At the N12 level, NiPdRu2SiGe3 (space group P1, triclinic) (P1-type order, 50% pairs of dissimilar atoms) (remark: doubtful: it includes the strain energy of another functional's geometry) shows an energy per atom referenced to the Cm atomic arrangement of -2.471 meV atom⁻¹.
At the mBEEF level, BaAg2SiS3Se (space group Cmc21) (remark: doubtful: it includes the strain energy of another functional's geometry) shows an energy per atom referenced to the Cm atomic arrangement of 0.050 meV atom⁻¹.
According to DFT-r2SCAN, In3AlAs4 (space group Pm) (P1 order with 42% unlike pairs) has an energy per atom referenced to the Cm atomic arrangement of -3.221 meV atom⁻¹.
According to r²SCAN+SOC, RhPd3La4 (space group P-1, triclinic) (P1-type order, 50% pairs of dissimilar atoms) (remark: doubtful: it includes the strain energy of another functional's geometry) has an energy per atom referenced to the Cm atomic arrangement of -3.314 meV atom⁻¹.
According to DFT-HSE06, Ge2Bi2Te5 (space group P1, triclinic) (P1-type order, 56% pairs of dissimilar atoms) has an energy per atom referenced to the Cm atomic arrangement of -0.052 meV atom⁻¹.
At the r²SCAN+D4 level, Ga2Te2ClBr (space group P-1, triclinic) (P-1-type order, 100% pairs of dissimilar atoms) shows an energy per atom referenced to the Cm atomic arrangement of -0.365 meV atom⁻¹.
According to DFT-HSE06, HfZrS2Se2 (space group Pm) (remark: doubtful: it includes the strain energy of another functional's geometry) has an energy per atom referenced to the Cm atomic arrangement of 0.005 meV atom⁻¹.
According to DFT-PBEsol, In2Cu2MgS5 (space group Cm, monoclinic) has an energy per atom referenced to the Cm atomic arrangement of 50.46 meV atom⁻¹.
According to DFT (LDA), Cu3AsSeS3 (space group Amm2, orthorhombic) (remark: doubtful: it includes the strain energy of another functional's geometry) has an energy per atom referenced to the Cm atomic arrangement of 1.234 meV atom⁻¹.
At the DFT-HSE06 level, Ag2CdSiS3Te (space group P1) shows an energy per atom referenced to the Cm atomic arrangement of -10.30 meV atom⁻¹.
According to rev-vdW-DF2, Sn2S3Se (space group Pm) (remark: doubtful: it relaxed to a cell whose proportions differ from the given one's by over 8%) has an energy per atom referenced to the Cm atomic arrangement of -0.164 meV atom⁻¹.
According to DFT-HSE06, Al5Ir2NiCo2 (space group P-1, triclinic) (C2/m ordering) (remark: doubtful: it includes the strain energy of another functional's geometry) has an energy per atom referenced to the Cm atomic arrangement of -4.900 meV atom⁻¹.
At the DFT-HSE06 level, NiPt2Ti2ZrGe3 (space group P1, triclinic) (P1-type order, 56% pairs of dissimilar atoms) shows an energy per atom referenced to the Cm atomic arrangement of -3.993 meV atom⁻¹.
According to DFT-r2SCAN, ZrTa3Pt2Ge4 (space group P1) (P1 order with 50% unlike pairs) (remark: doubtful: the cell's symmetry or starting geometry may have kept it from a lower structure) has an energy per atom referenced to the Cm atomic arrangement of 11.64 meV atom⁻¹.
According to DFT-HSE06, Ag2CdGeSSe3 (space group Aem2) has an energy per atom referenced to the Cm atomic arrangement of 0.620 meV atom⁻¹.
At the SevenNet-0 (machine-learned potential) level, In2AuAg3MgCa (space group R-3m, rhombohedral) (remark: doubtful: the cells may differ in a second way, such as a distortion that only some of them made, so their differences needn't come from the stated change) shows an energy per atom referenced to the Cm atomic arrangement of 1.945 meV atom⁻¹.